Simulation summary

[HSE06 hybrid DFT] monoclinic HfO2 (P21/c), F on O's site next to Nb on Hf's site, charge 0, spin 1, on the O site with 3 Hf at a mean 2.08 Å, about C1 symmetry: combined contribution of all fluorine atoms to the net spin magnetisation = 0.06 electrons, combined contribution of all hafnium atoms to the net spin magnetisation = 0.07 electrons, combined contribution of all niobium atoms to the net spin magnetisation = 1.52 electrons, combined contribution of all oxygen atoms to the net spin magnetisation = 0.36 electrons